First-principles data

r2SCAN predicts that a neutral Cd vacancy (site 5 of 6) in Cd6ZnS2Se5 in R3m (42-atom cell, from the pure elements) has an E_f of 4.29 eV.